First-principles data

| Crystal | Space group | measured | Method | Remark | Result |
|---|---|---|---|---|---|
| mohite (Cu2SnS3) | - | - | vdW-DF2 | the same as without the splitting, since it is a metal in vdW-DF2 | top Γ-point phonon frequency ν_max with the long-range dipole-dipole (LO-TO) correction 291 cm^-1 |
| perovskite KTaO3 | - | - | PBE+D3 | - | top Γ-point phonon frequency ν_max with the long-range dipole-dipole (LO-TO) correction 782 cm^-1 |
| wolframite-type MgWO4 | - | - | hybrid DFT (HSE06) | - | top Γ-point phonon frequency ν_max with the long-range dipole-dipole (LO-TO) correction 945 cm^-1 |
| scheelite-type BaWO4 | No. 88 | - | r2SCAN, harmonic | - | top Γ-point phonon frequency ν_max with the long-range dipole-dipole (LO-TO) correction 938 cm^-1 |
| Aurivillius-phase SrBi2Nb2O9 | No. 36 | - | DFT (LDA) | - | top Γ-point phonon frequency ν_max with the long-range dipole-dipole (LO-TO) correction 890 cm^-1 |
| SrFe2As2 | No. 139 | - | revPBE | the same as without the splitting, since it is a metal in revPBE | top Γ-point phonon frequency ν_max with the long-range dipole-dipole (LO-TO) correction 263 cm^-1 |
| α-CsCl | - | zone-centre LO phonon = 164 cm⁻¹ | r2SCAN+D3 | - | top Γ-point phonon frequency ν_max with the long-range dipole-dipole (LO-TO) correction 162 cm^-1; ω_LO(q → 0) 162 cm^-1 |
| scheelite-type CaWO4 | - | - | PBEsol, harmonic, on the crystal relaxed again in that | - | top Γ-point phonon frequency ν_max with the long-range dipole-dipole (LO-TO) correction 906 cm^-1 |
| Si | - | zone-centre LO phonon = 15.53 THz (diamond) | vdW-DF2 | the same as without the splitting, since it has no polar mode | top Γ-point phonon frequency ν_max with the long-range dipole-dipole (LO-TO) correction 490 cm^-1 |
| Rb2ZrF6 | P-3m1 | - | DFT (r2SCAN) | - | top Γ-point phonon frequency ν_max with the long-range dipole-dipole (LO-TO) correction 583 cm^-1 |
| K3GdF6 | No. 14 | - | RPBE | - | top Γ-point phonon frequency ν_max with the long-range dipole-dipole (LO-TO) correction 418 cm^-1 |
| hexagonal CdS | - | zone-centre LO phonon = 305 cm⁻¹ (wurtzite, A1, approximate) | DFT (r2SCAN) | - | top Γ-point phonon frequency ν_max with the long-range dipole-dipole (LO-TO) correction 295 cm^-1 |
| K3SbS4 | No. 36 | - | B3LYP | - | top Γ-point phonon frequency ν_max with the long-range dipole-dipole (LO-TO) correction 381 cm^-1 |
| rock-salt AgBr | No. 225 | zone-centre LO phonon = 17 meV (low temperature) | PBE+D3 | - | top Γ-point phonon frequency ν_max with the long-range dipole-dipole (LO-TO) correction 127 cm^-1; ω_LO(q → 0) 127 cm^-1 |
| corundum-type Cr2O3 | - | - | r2SCAN+D3 | with HSE06's ε∞ | top Γ-point phonon frequency ν_max with the long-range dipole-dipole (LO-TO) correction 754 cm^-1 |
| rock-salt RbF | Fm-3m | zone-centre LO phonon = 286 cm⁻¹ (infrared reflectivity oscillator fit) | revPBE+D3 | - | top Γ-point phonon frequency ν_max with the long-range dipole-dipole (LO-TO) correction 255 cm^-1; ω_LO(q → 0) 255 cm^-1 |
| V2GeC | No. 194 | - | revTPSS | the same as without the splitting, since it is a metal in revTPSS | top Γ-point phonon frequency ν_max with the long-range dipole-dipole (LO-TO) correction 697 cm^-1 |
| ZnCo2O4 | Fd-3m | - | r2SCAN0 | - | top Γ-point phonon frequency ν_max with the long-range dipole-dipole (LO-TO) correction 779 cm^-1 |
| ZrSiS | No. 129 | - | BEEF-vdW | the same as without the splitting, since it is a metal in BEEF-vdW | top Γ-point phonon frequency ν_max with the long-range dipole-dipole (LO-TO) correction 340 cm^-1 |
| Ba2CuTeO6 | C2/m | - | PBE0 | - | top Γ-point phonon frequency ν_max with the long-range dipole-dipole (LO-TO) correction 750 cm^-1 |
| honeycomb Li2IrO3 | - | - | PBEsol, harmonic, on the crystal relaxed again in that | relaxed again into space group P-1 | top Γ-point phonon frequency ν_max with the long-range dipole-dipole (LO-TO) correction 685 cm^-1 |
| chalcopyrite AgGaS2 | I-42d | - | PBE+D3 | - | top Γ-point phonon frequency ν_max with the long-range dipole-dipole (LO-TO) correction 383 cm^-1 |
| zircon-type YPO4 | - | - | HSEsol | - | top Γ-point phonon frequency ν_max with the long-range dipole-dipole (LO-TO) correction 1218 cm^-1 |
| chalcopyrite ZnGeP2 | I-42d | - | DFT (r2SCAN) | - | top Γ-point phonon frequency ν_max with the long-range dipole-dipole (LO-TO) correction 401 cm^-1 |